{"compound": "the aqueous cleavage of the Ge-H bond of Ge(GeH3)F2-H (a cluster model of germanium) by HF2⁻", "system": "3 further explicit waters, etchant at 1 mol/L, an alternative to the lowest path found, associative path", "method": "PBE0-D3(BJ)/SMD//B3LYP-D4", "remark": "this method missed its lab check; rough, as a constrained structure stands in for a saddle; ωB97M-V's barriers for Ge and SiGe are far above those from measured etch rates", "largest free energy barrier at 25 °C measured from the reactants or any preceding minimum [kJ/mol]": 117.9}
{"compound": "the aqueous cleavage of the Si-O bond of SiF3-OSi(OH)3 (a cluster model of SiO2) by two HF", "system": "3 further explicit waters, etchant at 1 mol/L, its parts already together, an alternative to the lowest path found, associative path", "method": "LC-ωPBE-D3(BJ)/SMD//B3LYP-D4", "remark": "this method missed its lab check", "largest free energy barrier at 25 °C measured from the reactants or any preceding minimum [kJ/mol]": 40.6}
{"compound": "aqueous cleavage of the Si-N bond of Si(OH)3-NH2 (a cluster model of silicon nitride) by NH2OH (by its O)", "system": "explicit solvation by 3 further H2O, 1 mol dm⁻³ etchant, by an associative mechanism", "method": "r2SCAN-D4/SMD//B3LYP-D4", "remark": "this method missed its lab check; ωB97M-V's Si-N barriers are far below those from measured etch rates", "largest free energy barrier at 25 °C measured from the reactants or any preceding minimum [kJ/mol]": 37.0, "decadic logarithm of the Eyring–Polanyi rate per bond in s⁻¹ at 25 °C with etchant at 1 mol dm⁻³": 6.3}
{"compound": "Si–O bond cleavage by H2O in the hafnium silicate cluster Si(OH)₃-OHf(OH)₃ in aqueous solution", "system": "competing associative path, not the lowest found, 3 extra explicit waters, pure water", "method": "ωB97M-V/C-PCM//B3LYP-D4", "remark": "this method missed its lab check; the metal has fewer neighbors than in many solids, so may react far more easily than its film; the metal may hold too few waters; forms with a further bridge, which can be much lower, were left out", "largest free energy barrier at 25 °C measured from the reactants or any preceding minimum [kJ/mol]": 93.0}
{"compound": "the aqueous cleavage of the Si-O bond of Si(OH)3-OAl(OH)2(H2O) (a cluster model of a silicate of Al) by water (helped by H3PO4)", "system": "3 further explicit waters, etchant at 1 mol/L, associative path", "method": "r2SCAN-D4/SMD//B3LYP-D4", "remark": "this method missed its lab check; the metal has fewer neighbors than in many solids, so may react far more easily than its film; the metal may hold too few waters; forms with a further bridge, which can be much lower, were left out", "largest free energy barrier at 25 °C measured from the reactants or any preceding minimum [kJ/mol]": 76.3, "decadic logarithm of the Eyring–Polanyi rate per bond in s⁻¹ at 25 °C with etchant at 1 mol dm⁻³": -0.6}
{"compound": "aqueous oxidation of the Si-H bond of Si(BH3⁻)(SiH3)(OH)-H (a cluster model of silicon with boron) by peracetic acid", "system": "3 extra explicit waters, c(etchant) = 1 mol/L, oxidation in one step", "method": "ωB97M-V/C-PCM//B3LYP-D4", "remark": "this method missed its lab check; B3LYP-D4 and ωB97M-V disagree, so the saddle may be misplaced", "largest free energy barrier at 25 °C measured from the reactants or any preceding minimum [kJ/mol]": 106.5, "decadic logarithm of the Eyring–Polanyi rate per bond in s⁻¹ at 25 °C with etchant at 1 mol dm⁻³": -5.9}
{"compound": "aqueous-phase Ge–H bond breaking by the NH₂O⁻ ion in GeH(GeH₃)₂-H (a molecular model of germanium)", "system": "1 M etchant, +3 explicit H2O, direct reaction, no adduct formed", "method": "LC-ωPBE-D3(BJ)/SMD//B3LYP-D4", "remark": "this method missed its lab check; ωB97M-V's barriers for Ge and SiGe are far above those from measured etch rates", "largest free energy barrier at 25 °C measured from the reactants or any preceding minimum [kJ/mol]": 132.2, "decadic logarithm of the Eyring–Polanyi rate per bond in s⁻¹ at 25 °C with etchant at 1 mol dm⁻³": -10.4}
{"compound": "the aqueous cleavage of the Si-O bond of Si(OH)3-OB(OH)2 (a cluster model of borosilicate glass) by water", "system": "3 further explicit waters, in pure water, associative path", "method": "ωB97M-V/SMD//B3LYP-D4", "remark": "this method missed its lab check", "largest free energy barrier at 25 °C measured from the reactants or any preceding minimum [kJ/mol]": 77.9, "log10(k_Eyring/s⁻¹) per bond at 25 °C in pure water": -0.8}
{"compound": "aqueous oxidation of the Si-H bond of Si(SiH3)3-H (a cluster model of silicon) by H2O2 with H3O⁺", "system": "3 extra waters included explicitly, relative to the preassociated etchant at 1 M, single-step oxidation path", "method": "LC-ωPBE-D3(BJ)/SMD//B3LYP-D4", "remark": "this method missed its lab check", "largest free energy barrier at 25 °C measured from the reactants or any preceding minimum [kJ/mol]": 160.8, "log10 of the Eyring rate constant per bond (s⁻¹) at 25 °C and 1 M preassociated etchant": -15.4}
{"compound": "Si–N bond cleavage by aqueous HF₂⁻ in the silicon nitride cluster model Si(NH₂)₃-NHSi(NH₂)₃", "system": "explicit solvation by 3 further H2O, 1 mol dm⁻³ etchant, by an associative mechanism", "method": "ωB97M-V/SMD//B3LYP-D4", "remark": "this method missed its lab check; probably overstates the barrier, as another protonated group would leave first; ωB97M-V's Si-N barriers are far below those from measured etch rates", "largest free energy barrier at 25 °C measured from the reactants or any preceding minimum [kJ/mol]": 56.4, "decadic logarithm of the Eyring–Polanyi rate per bond in s⁻¹ at 25 °C with etchant at 1 mol dm⁻³": 2.9, "per-bond log_10(k_TST/L mol⁻¹ s⁻¹) at 25 °C in the dilute limit": 7.7}
{"compound": "Si–Si oxidation by HO₂⁻(aq) in silicon modeled as the Si(SiH₃)₂(OH)-SiH₃ cluster", "system": "multistep oxidation in 1 M etchant with 3 extra explicit solvent waters", "method": "ωB97M-V/SMD//B3LYP-D4", "remark": "this method missed its lab check", "largest free energy barrier at 25 °C measured from the reactants or any preceding minimum [kJ/mol]": 30.6, "decadic logarithm of the Eyring–Polanyi rate per bond in s⁻¹ at 25 °C with etchant at 1 mol dm⁻³": 7.4, "per-bond log_10(k_TST/L mol⁻¹ s⁻¹) at 25 °C in the dilute limit": 9.9}
{"compound": "Ge–Ge bond scission in Ge(GeH₃)(OH)₂-GeH₃ (Ge cluster model) by aqueous HF₂⁻ in the presence of NH₄⁺", "system": "microsolvated by 3 additional H2O, c(preassociated etchant) = 1 mol/L, direct path without an adduct", "method": "r2SCAN-D4/SMD//B3LYP-D4", "remark": "this method missed its lab check; ωB97M-V's barriers for Ge and SiGe are far above those from measured etch rates", "largest free energy barrier at 25 °C measured from the reactants or any preceding minimum [kJ/mol]": 115.5, "log10 of the Eyring rate constant per bond (s⁻¹) at 25 °C and 1 M preassociated etchant": -7.4}
{"compound": "aqueous hydrolysis of the silicon–nitrogen bond by H2O in silicon nitride modeled as the Si(OH)₂F-NHSiH₃ cluster", "system": "extra explicit H2O: 3, medium: pure water, mechanism: associative", "method": "ωB97M-V/C-PCM//B3LYP-D4", "remark": "this method missed its lab check; ωB97M-V's Si-N barriers are far below those from measured etch rates", "largest free energy barrier at 25 °C measured from the reactants or any preceding minimum [kJ/mol]": 65.4, "log10(k_Eyring/s⁻¹) per bond at 25 °C in pure water": 1.3}
{"compound": "the aqueous cleavage of the In-O bond of In(OH)2(H2O)-OIn(OH)2(H2O) (a cluster model of In2O3) by HF with H3O⁺", "system": "3 further explicit waters, etchant at 1 mol/L, its parts already together, an alternative to the lowest path found, a path on which the metal first binds the new group", "method": "ωB97M-V/SMD//B3LYP-D4", "remark": "this method missed its lab check; the metal has fewer neighbors than in many solids, so may react far more easily than its film; the metal may hold too few waters; ωB97M-V's barriers on metals are below measured ones; forms with a further bridge, which can be much lower, were left out", "largest free energy barrier at 25 °C measured from the reactants or any preceding minimum [kJ/mol]": 64.7}
{"compound": "the aqueous cleavage of the Si-O bond of Si(OSiH3)3-OH (a cluster model of SiO2) by HF with HCl", "system": "3 further explicit waters, etchant at 1 mol/L, its parts already together, associative path", "method": "LC-ωPBE-D3(BJ)/SMD//B3LYP-D4", "remark": "this method missed its lab check", "largest free energy barrier at 25 °C measured from the reactants or any preceding minimum [kJ/mol]": 69.2, "log10 of the Eyring rate constant per bond (s⁻¹) at 25 °C and 1 M preassociated etchant": 0.7}
{"compound": "Hf-O bond-breaking step in the wet etch of HfF₃-OSi(OH)₃ (cluster model of Hf silicate) by aqueous H₂O₂ (O-O bond retained)", "system": "1 M etchant, 3 more waters treated explicitly, bond from the metal to the incoming group forms first", "method": "r2SCAN-D4/SMD//B3LYP-D4", "remark": "this method missed its lab check; the metal has fewer neighbors than in many solids, so may react far more easily than its film; the metal may hold too few waters; ωB97M-V's barriers on metals are below measured ones; forms with a further bridge, which can be much lower, were left out", "largest free energy barrier at 25 °C measured from the reactants or any preceding minimum [kJ/mol]": 49.0, "decadic logarithm of the Eyring–Polanyi rate per bond in s⁻¹ at 25 °C with etchant at 1 mol dm⁻³": 4.2}
{"compound": "reaction of the HF₂⁻ anion with Ge(SiH₃)₂(OH)–SiH₃ (model compound for SiGe) that cleaves the Ge–Si linkage in water", "system": "1 M etchant, +3 explicit H2O, direct reaction, no adduct formed", "method": "LC-ωPBE-D3(BJ)/SMD//B3LYP-D4", "remark": "this method missed its lab check; a structure keeps a stray imaginary mode; ωB97M-V's barriers for Ge and SiGe are far above those from measured etch rates", "largest free energy barrier at 25 °C measured from the reactants or any preceding minimum [kJ/mol]": 163.2, "decadic logarithm of the Eyring–Polanyi rate per bond in s⁻¹ at 25 °C with etchant at 1 mol dm⁻³": -15.8}
{"compound": "Si(OH)₃–OSi(OH)₃ + H2O (aqueous Si–O cleavage, SiO₂ cluster model)", "system": "1 further explicit water, in pure water, associative path", "method": "LC-ωPBE-D3(BJ)/SMD//B3LYP-D4", "remark": "this method missed its lab check", "largest free energy barrier at 25 °C measured from the reactants or any preceding minimum [kJ/mol]": 108.6, "log10(k_Eyring/s⁻¹) per bond at 25 °C in pure water": -6.2}
{"compound": "aqueous oxidation of the Si-Si bond of Si(OSiH3)(SiH3)(OH)-SiH3 (a cluster model of silicon with oxygen) by peracetic acid", "system": "explicit solvation by 3 further H2O, 1 mol/L etchant, a pathway other than the lowest identified, oxidation proceeding in one step", "method": "ωB97M-V/SMD//B3LYP-D4", "remark": "this method missed its lab check", "largest free energy barrier at 25 °C measured from the reactants or any preceding minimum [kJ/mol]": 84.7}
{"compound": "H₃O⁺-assisted hydrolysis of Al(OH)₂(H₂O)–NHAl(OH)₂(H₂O) (a cluster mimicking AlN) at the Al–N bond in water", "system": "3 additional explicit water molecules, 1 M etchant, hydrolysis", "method": "LC-ωPBE-D3(BJ)/SMD//B3LYP-D4", "remark": "this method missed its lab check; the metal has fewer neighbors than in many solids, so may react far more easily than its film; the metal may hold too few waters; ωB97M-V's barriers on metals are below measured ones; forms with a further bridge, which can be much lower, were left out", "largest free energy barrier at 25 °C measured from the reactants or any preceding minimum [kJ/mol]": 64.6, "decadic logarithm of the Eyring–Polanyi rate per bond in s⁻¹ at 25 °C with etchant at 1 mol dm⁻³": 1.5}
{"compound": "the aqueous cleavage of the Si-C bond of Si(OH)3-CH2SiH3 (a cluster model of SiC or SiCO) by HF2⁻", "system": "2 further explicit waters, etchant at 1 mol/L, associative path", "method": "DLPNO-CCSD(T)/CBS//B3LYP-D4 plus ωB97M-V/SMD solvation", "remark": "this method missed its lab check", "largest free energy barrier at 25 °C measured from the reactants or any preceding minimum [kJ/mol]": 146.2, "decadic logarithm of the Eyring–Polanyi rate per bond in s⁻¹ at 25 °C with etchant at 1 mol dm⁻³": -12.8}
{"compound": "reaction of the HF₂⁻ anion with Si(OSiH₃)₂F–OSiH₃ (model compound for SiO₂) that cleaves the Si–O linkage in water", "system": "3 additional explicit water molecules, 1 M etchant, associative pathway, not the lowest path found", "method": "DLPNO-CCSD(T)/CBS//B3LYP-D4 plus ωB97M-V/SMD solvation", "remark": "this method missed its lab check", "largest free energy barrier at 25 °C measured from the reactants or any preceding minimum [kJ/mol]": 56.8}
{"compound": "the aqueous cleavage of the Si-O bond of SiH-O at a corner of the cage Si4O6, whose other corners bear H (a cluster model of hydrogen silsesquioxane) by HF2⁻", "system": "3 further explicit waters, etchant at 1 mol/L, associative path", "method": "PBE0-D3(BJ)/SMD//B3LYP-D4", "remark": "this method missed its lab check; rough, as its top isn't a saddle", "largest free energy barrier at 25 °C measured from the reactants or any preceding minimum [kJ/mol]": 33.0, "decadic logarithm of the Eyring–Polanyi rate per bond in s⁻¹ at 25 °C with etchant at 1 mol dm⁻³": 7.0}
{"compound": "Ge-H cleavage reaction between F⁻(aq) and the Ge(SiH₃)F₂-H cluster model of SiGe", "system": "3 additional explicit water molecules, 1 M etchant, associative pathway, not the lowest path found", "method": "DLPNO-CCSD(T)/CBS//B3LYP-D4 plus ωB97M-V/SMD solvation", "remark": "this method missed its lab check; rough, as a constrained structure stands in for a saddle; ωB97M-V's barriers for Ge and SiGe are far above those from measured etch rates", "largest free energy barrier at 25 °C measured from the reactants or any preceding minimum [kJ/mol]": 176.3}
{"compound": "the aqueous cleavage of the Zr-O bond of Zr(OH)2F-OZr(OH)3 (a cluster model of ZrO2) by F⁻", "system": "3 further explicit waters, etchant at 1 mol/L, a path on which the metal first binds the new group", "method": "r2SCAN-D4/SMD//B3LYP-D4", "remark": "this method missed its lab check; the metal has fewer neighbors than in many solids, so may react far more easily than its film; the metal may hold too few waters; ωB97M-V's barriers on metals are below measured ones; forms with a further bridge, which can be much lower, were left out", "largest free energy barrier at 25 °C measured from the reactants or any preceding minimum [kJ/mol]": 52.8, "decadic logarithm of the Eyring–Polanyi rate per bond in s⁻¹ at 25 °C with etchant at 1 mol dm⁻³": 3.5}
{"compound": "aqueous cleavage of the Si-O bond of Si(CH2SiH3)(OH)2-OSiH3 (a cluster model of a low-k film or a silane's monolayer) by H3PO4", "system": "explicit solvation by 3 further H2O, 1 mol dm⁻³ etchant, by an associative mechanism", "method": "ωB97M-V/SMD//B3LYP-D4", "remark": "this method missed its lab check", "largest free energy barrier at 25 °C measured from the reactants or any preceding minimum [kJ/mol]": 88.4, "decadic logarithm of the Eyring–Polanyi rate per bond in s⁻¹ at 25 °C with etchant at 1 mol dm⁻³": -2.7, "per-bond log_10(k_TST/L mol⁻¹ s⁻¹) at 25 °C in the dilute limit": -2.7}
{"compound": "Ge–O bond-breaking reaction between the F⁻ ion and Ge(OH)₃-OH under aqueous conditions", "system": "3 additional explicit water molecules, 1 M etchant, associative pathway, not the lowest path found", "method": "ωB97M-V/SMD//B3LYP-D4", "remark": "this method missed its lab check", "largest free energy barrier at 25 °C measured from the reactants or any preceding minimum [kJ/mol]": 71.3}
{"compound": "reaction of the OH⁻ anion with SiH₂(GeH₃)–GeH₃ (model compound for SiGe) that cleaves the Si–Ge linkage in water", "system": "3 additional explicit water molecules, 1 M etchant, direct pathway without an adduct, not the lowest path found", "method": "DLPNO-CCSD(T)/CBS//B3LYP-D4 plus ωB97M-V/SMD solvation", "remark": "this method missed its lab check; ωB97M-V's barriers for Ge and SiGe are far above those from measured etch rates", "largest free energy barrier at 25 °C measured from the reactants or any preceding minimum [kJ/mol]": 68.5}
{"compound": "the aqueous cleavage of the Si-Ge bond of SiH2F-GeH3 (a cluster model of SiGe) by water", "system": "3 further explicit waters, in pure water, associative path", "method": "PBE0-D3(BJ)/SMD//B3LYP-D4", "remark": "this method missed its lab check; ωB97M-V's barriers for Ge and SiGe are far above those from measured etch rates", "largest free energy barrier at 25 °C measured from the reactants or any preceding minimum [kJ/mol]": 70.5, "log10(k_Eyring/s⁻¹) per bond at 25 °C in pure water": 0.5}
{"compound": "H₃O⁺-assisted hydrolysis of Ga(OH)₂(H₂O)–PH₂ (a cluster mimicking GaP) at the Ga–P bond in water", "system": "2 additional explicit water molecules, 1 M etchant, hydrolysis", "method": "PBE0-D3(BJ)/SMD//B3LYP-D4", "remark": "this method missed its lab check; the metal has fewer neighbors than in many solids, so may react far more easily than its film; the metal may hold too few waters; ωB97M-V's barriers on metals are below measured ones", "largest free energy barrier at 25 °C measured from the reactants or any preceding minimum [kJ/mol]": 58.7, "decadic logarithm of the Eyring–Polanyi rate per bond in s⁻¹ at 25 °C with etchant at 1 mol dm⁻³": 2.5}
{"compound": "ring opening of Si(OH)₂O(SiH₂O) (a cluster model for strained SiO₂) by HF in water at the Si–O bond of Si(OH)₂-O", "system": "explicit solvation by 3 further H2O, 1 mol dm⁻³ etchant, by an associative mechanism", "method": "r2SCAN-D4/SMD//B3LYP-D4", "remark": "this method missed its lab check", "largest free energy barrier at 25 °C measured from the reactants or any preceding minimum [kJ/mol]": 23.8, "decadic logarithm of the Eyring–Polanyi rate per bond in s⁻¹ at 25 °C with etchant at 1 mol dm⁻³": 8.6}
{"compound": "aqueous Si–N bond cleavage in Si(NH₂)₃-NH₂ (Si3N4 cluster model) by H2O with the assistance of H₃PO₄", "system": "3 additional explicit water molecules, 1 M etchant, associative pathway, not the lowest path found", "method": "PBE0-D3(BJ)/SMD//B3LYP-D4", "remark": "this method missed its lab check; ωB97M-V's Si-N barriers are far below those from measured etch rates", "largest free energy barrier at 25 °C measured from the reactants or any preceding minimum [kJ/mol]": 39.1}